Task: estimate the DFT (r2SCAN) result for a Zn atom (bonded to 4 O at 1.91 to 2.03 Å) in a-InGaZnO$_{4}$ obtained at a quenching rate of 270 K ps⁻¹ (quenched sample no. 7, free of defects) (remark: such values missed their lab check; a learned potential made the glass).
Answer: zinc-67 quadrupolar coupling C_Q 18.2 MHz and asymmetry parameter of the nuclear quadrupole interaction 0.63